Calculated properties

Crystal  Space group  Functional  Remark  Result
NiIrO₄  Cmmm  r²SCAN+U  -  ħω_p 1.15 eV; RMS Fermi velocity 1.47 ×10⁵ m/s; figure of merit ρ_0λ 62.7 ×10⁻¹⁶ Ω m²; minimum plasma energy ħω_p 0.80 eV; highest plasma frequency ω_p in any direction 1.42 eV; figure of merit ρλ along the optimal transport axis 52.7 ×10⁻¹⁶ Ω m²
InAlTe3  P21/c  r²SCAN+rVV10  -  electron effective mass for density of states calculations 0.55 m₀; N_C (300 K) 1e+19 per cm³; energy separation to the next conduction band 0.53 eV; m_h* 0.87 m₀; density of states effective mass of holes 1.7 m₀; valence band effective density of states N_v at 300 K 5.6e+19 per cm³
Ba₄GaBr₃  P2/c  r²SCAN+rVV10  -  N(E_F) 0.49 per eV per atom
C₇H₄N₃OTl  P1̄  DFT-HSE06  -  theoretical E_gap 2.9 eV
Cs₂CeAcSe₄  P2/m  r²SCAN+rVV10  -  magnitude of the Ce spin magnetic moment with spin-orbit coupling 1.01 Bohr magnetons
ScFe₄Zn  F4̄3m  DFT-r2SCAN  -  per-atom electron population of the occupied Sc(3d) states 2.1; occupied Sc 3d band centre relative to E_F -1.97 eV; per-atom electron population of the occupied Fe(3d) states 6.8; occupied Fe 3d band centre relative to E_F -2.44 eV; per-atom electron population of the occupied Zn(3d) states 10; occupied Zn 3d band centre relative to E_F -7.21 eV
Na3YSc2Se6  C2/m  r²SCAN shifted to the HSE06 gap  -  theoretical onset energy in excess of the band gap E_g 0.74 eV; threshold energy for direct absorption of 10 per micrometer 3.23 eV; linear absorption coefficient (direct transitions, 589 nm) 0.00 per μm; maximum theoretical PV efficiency for a 0.5-micrometer-thick absorber (direct absorption only) 2.5 %
NaAgBe₂Cl₆  C2/c  r²SCAN shifted to the HSE06 gap  -  n(0) 1.72; ε_∞ 2.95; index of refraction at 589 nm 1.74; long-wavelength birefringence 0.017; birefringence (λ = 589 nm) 0.019; V-number 49
Rb₂Rh₃Se₄  Fmmm  r²SCAN+rVV10  -  d_NN(Rh–Se) 2.44 Å; d_NN(Rb–Se) 3.56 Å
Ba4AuBi2  R-3m  r²SCAN+rVV10  -  absorptive part of the interband relative permittivity at 0.5 eV 12; absorptive part of the interband relative permittivity at 0.75 eV 9.4; absorptive part of the interband relative permittivity at 1 eV 5.3; absorptive part of the interband relative permittivity at 1.25 eV 3.6; absorptive part of the interband relative permittivity at 1.5 eV 4.4; absorptive part of the interband relative permittivity at 2 eV 6.8
dittmarite-type KNiPO₄·H₂O  -  r²SCAN+U  -  per-atom electron population of the occupied K(3p) states 6.0; centroid of the occupied K 3p PDOS (E_VBM = 0) -11.57 eV; per-atom electron population of the occupied Ni(3d) states 8.2; centroid of the occupied Ni 3d PDOS (E_VBM = 0) -2.32 eV; per-atom electron population of the occupied H(1s) states 0.4; centroid of the occupied H 1s PDOS (E_VBM = 0) -7.67 eV
Au(SeO₃)Cl  P1̄  r²SCAN+SOC  -  spin splitting of the valence band 0.00 meV; linear-in-k valence-band spin-splitting parameter 0.00 eV Å; magnitude of the conduction-band spin splitting 0.00 meV; linear spin-splitting coefficient of the conduction band 0.00 eV Å
GaSbO₃  Cc  DFT-r2SCAN  -  average volume per atom 15 Å3/atom
Cu₉O₂(PO₄)₄(OH)₂  P1̄  DFT-r2SCAN  -  electron effective mass for density of states calculations 7.8 m₀; N_C (300 K) 5.5e+20 per cm³; energy separation to the next conduction band of the same spin 0.00 eV; m_h* 15 m₀; density of states effective mass of holes 9.3 m₀; valence band effective density of states N_v at 300 K 7.1e+20 per cm³
La₂PrNdO₄Se₃  Amm2  DFT-r2SCAN  -  per-atom electron population of the occupied La(5d) states 1.3; centroid of the occupied La 5d PDOS (E_VBM = 0) -3.11 eV; per-atom electron population of the occupied La(4f) states 0.2; centroid of the occupied La 4f PDOS (E_VBM = 0) -2.28 eV; per-atom electron population of the occupied Pr(5d) states 1.3; centroid of the occupied Pr 5d PDOS (E_VBM = 0) -3.15 eV
Bi₄NbO₈Br  Pbcn  DFT-HSE06  -  theoretical E_gap 2.8 eV
Mn5Sn  Cmmm  DFT-r2SCAN  -  elastic stiffness constant C44 66.5 GPa; elastic stiffness constant C55 74.8 GPa; elastic stiffness constant C66 64.1 GPa
CsSb(AsO4)2  P-3  DFT-r2SCAN  -  average volume per atom 17 Å3/atom
Cu₁₃Si₂  P1̄  DFT-r2SCAN  -  average Bader volume of Cu 11.3 Å^3; average Bader volume of Si 13.0 Å^3
Sr₄BiSbO  I4mm  r²SCAN+rVV10  -  per-atom electron population of the occupied Sb(5p) states 5.0; centroid of the occupied Sb 5p PDOS (E_VBM = 0) -1.20 eV; per-atom electron population of the occupied O(2p) states 5.4; centroid of the occupied O 2p PDOS (E_VBM = 0) -3.16 eV
Nb2AlSb3  P-4m2  DFT-r2SCAN  -  color coordinate L* 75; a* value -1; b* value -2; chroma C* 2
Sr₃Th₂PuAs₆  C2/m  r²SCAN+rVV10  -  hole effective mass along b 0.70 m₀; hole effective mass at 4° from the a axis 1.1 m₀; hole effective mass at 4° from the normal to the ab plane 1.4 m₀
ZnBeTe₂  I4̄2d  r²SCAN+rVV10 shifted to the HSE06 gap  -  index of refraction at 589 nm for light polarized perpendicular to the c-axis 2.89; refractive index at 589 nm for light polarized along c 2.85
selenium dioxide  P2₁2₁2₁  r²SCAN+rVV10  -  hole effective mass along the c axis 2.8 m₀; effective mass of holes in the a direction 9.9 m₀; hole effective mass along b 13 m₀
Sr₂Sb₃  P2₁/c  r²SCAN+rVV10  -  enthalpy of formation -1.0 eV per atom
YCu₆Au₆  Immm  DFT-r2SCAN  -  average net Bader charge per Y atom 1.91 e; average net Bader charge per Cu atom 0.20 e; average net Bader charge per Au atom -0.52 e
Pd2Au7  P-31m  DFT-r2SCAN  -  d_NN(Pd–Au) 2.85 Å; first-neighbor distance r(Au–Au) 2.86 Å
Ti₁₂CuZn₃  P4/mmm  DFT-r2SCAN  -  Weiss constant θ 58 K
LaAu₆Al₃  P1  DFT-r2SCAN  -  color coordinate L* 82; a* value 1; b* value 4; chroma C* 4
Ba₄AgCuO₆  Cmcm  r²SCAN+SOC  -  spin splitting of the valence band 0.00 meV; linear-in-k valence-band spin-splitting parameter 0.00 eV Å; magnitude of the conduction-band spin splitting 0.00 meV; linear spin-splitting coefficient of the conduction band 0.00 eV Å
CaAu2In2  Pnma  DFT-r2SCAN  -  Ca 3d partial density of states at the Fermi level per eV per Ca atom 0.32; Au 5d partial density of states at the Fermi level per eV per Au atom 0.074; In 5s partial density of states at the Fermi level per eV per In atom 0.059; In 5p partial density of states at the Fermi level per eV per In atom 0.47
Mg₃Ag₃Ga₂  P6̄2m  DFT-r2SCAN  metallic, and in good metals electrons carry most of the heat  bulk-to-shear modulus ratio 2.07; longitudinal wave speed c_L 4.24 km s⁻¹; shear wave velocity 2.30 km s⁻¹; mean acoustic wave velocity 2.57 km s⁻¹; Debye temperature (Θ_D) 290 K; minimum phonon thermal conductivity 0.71 W/(m·K)